Simulation summary

## ordered In₀.₅Ga₀.₅Sb [Pmc2₁]
r²SCAN results
lattice constant a: 4.463 Å
lattice constant b: 7.751 Å
lattice constant c: 7.375 Å
density: 5.572 g/cm³
mean distance to the nearest neighbour: 2.700 Å
shortest distance between two atoms: 2.652 Å

## CuPt₂Ti₃ [P4/mmm]
BLYP results
theoretical band gap: 0.0 eV

## AlRh₂Ta (110) surface [P4/mmm], 8.1 Å slab
GGA-PBEsol results
work function: 4.7 eV

## KHfO3 [C2/c]
SevenNet-l3i5 (machine-learned potential) results
lowest optical phonon at the zone centre (negative if imaginary): 38.10 cm⁻¹

## Y2RhSi2 [C2/m], (010) surface, 4.2 Å film
r2SCAN+D3(BJ) results
remark: doubtful: it includes the strain energy of another functional's geometry
surface energy: 1.9 J/m²

## C₂HfN₂TaZr₂ [C2/m]
HSE results
density of states within about 0.4 eV of the Fermi level: 0.246 states/eV per atom

## Bi₄Sb₂SeTe₈, 2D slab
MS1 results
electron affinity: 4.5 eV

## F₆PdTa [C2/m], 2D slab, layer count 1
r²SCAN results
remark: doubtful: it includes the strain energy of another functional's geometry
energy of formation: -2.7 eV per atom

## Co₇Cu [Fm3̄m], neutral cobalt-on-copper antisite, 32-atom simulation cell
r²SCAN results
mean outward shift of the defect site's first shell of neighbours: -0.015 Å
largest shift of a host atom: 0.015 Å

## FePt2Ni2 [R3m], (11-20) surface, 9.3 Å film
GGA-PBEsol results
density of states within about 0.2 eV of the Fermi level: 1.290 states/eV per atom
spin polarisation near the Fermi level: -60.06 %
largest spin moment on one atom: 3.014 μB

## Ge7SiC4 [P3m1], neutral Si-on-Ge antisite (site 3 of 7), 36-atom cell
HSE results
density of states within about 0.4 eV of the Fermi level: 0.131 states/eV per atom

## NiSnO3 [R-3], (10-11) surface, 8.6 Å film
WC results
largest spin moment on one atom: 1.556 μB

## RhTa₈ [I4/mmm]
r²SCAN results
density of states within about 0.4 eV of the Fermi level: 0.877 states/eV per atom

## Co₅Mn (101) surface [P4/mmm], 4.7 Å slab
PBEsol+SOC results
surface energy: 3.0 J/m²

## BeZnS2 [Pna21], (100) surface, 9.3 Å film
WC results
electron affinity: 3.1 eV

## TaAl [P63/mmc], neutral Ta interstitial, 36-atom cell, Ta-rich
r²SCAN results
remark: doubtful
defect formation energy: 3.9 eV

## CGaV₂ MAX phase (101̄0) surface, 5.0 Å slab
r²SCAN results
density of states within about 0.2 eV of the Fermi level: 0.668 states/eV per atom

## CrV₅ (100) surface [Cmmm], 4.1 Å slab
r²SCAN results
surface energy: 2.7 J/m²

## Au₄InP₁₀ [R3m], neutral gold vacancy (3-fold site), 30-atom simulation cell
GGA-PBEsol results
density of states within about 0.4 eV of the Fermi level: 0.327 states/eV per atom

## Au₇CuPd [P312]
GGA-PBEsol results
volume: 16 Å³ per atom

## La2Fe2CoPtB4 [C222]
HSE results
energy of formation: -0.2 eV per atom

## CdS₅TeZn₅ [P3m1], neutral sulfur vacancy (site 5 of 5), 36-atom simulation cell
r²SCAN results
mean outward shift of the defect site's first shell of neighbours: -0.211 Å
largest shift of a host atom: 0.575 Å

## cubic BaNbO₃, lanthanum on the niobium site, site fraction 1/7
OFR2 results
density of states within about 0.4 eV of the Fermi level: 0.235 states/eV per atom

## Ga₅HfSc₂ [I4mm], neutral gallium-on-hafnium antisite, 64-atom supercell, referenced to the pure elements
PET-OMAD-S (machine-learned potential) results
defect formation energy: 0.9 eV

## GaInS₂Se [Cm]
PET-OMat-S+D3(BJ) (machine-learned potential) results
volume: 24 Å³ per atom

## Hf₃N₈TiZr₄ [Cm], neutral nitrogen vacancy (site 8 of 8), 48-atom supercell, referenced to the pure elements
GGA-PBEsol results
defect formation energy: 3.4 eV

## Cd₃Hg₂Se₄Te [P1], zinc on the mercury site (next to 2 Se and 2 Te), site fraction 1/6
PBE0 results
theoretical widest gap near the Fermi level: 1.417 eV
theoretical gap between filled and empty levels: 1.417 eV

## MnFe4B2P [Fmmm], Ni substituting for Mn, 1 in 4
PET-OMat-S (machine-learned potential) results
substitution energy: 0.4 eV

## M-type GdO₄Ta (110) surface, 14.4 Å slab
HSE results
electron affinity: 1.1 eV

## AlCuPt₂ [P4/mmm], gold on the copper site, site fraction 1/8
optB88-vdW results
density of states within about 0.4 eV of the Fermi level: 0.213 states/eV per atom

## Sc3Pd2Al3Si [P31m], neutral Sc vacancy, 54-atom cell
GGA-PBEsol results
density of states within about 0.4 eV of the Fermi level: 0.469 states/eV per atom

## Magnéli phase O₁₁Ti₆ [P1̄], nitrogen on the oxygen site (site 3 of 11), site fraction 1/22
GGA-PBEsol results
density of states within about 0.4 eV of the Fermi level: 0.487 states/eV per atom
spin polarisation near the Fermi level: 8.42 %
net spin moment of the cell: 0.794 μB
largest spin moment on one atom: 0.156 μB